[HSE06] aluminum nitride (AlN), S-vacancy pair (S_N–V_Al), charge +1, spin 3/2, about Cs symmetry, nucleus: Al with 4 N at 1.88 to 1.89 Å, 1.88 Å from the atom with the most spin, mean of 2 alike, the higher in isotropic coupling's size of 2 such (remark: the ground state is unsure; the isotropic part lacks core polarization): aluminum-27 A-tensor principal value closest to zero = -9.10 MHz, intermediate-magnitude principal value of the ²⁷Al hyperfine tensor = -9.98 MHz, principal ²⁷Al hyperfine coupling of largest magnitude = -10.2 MHz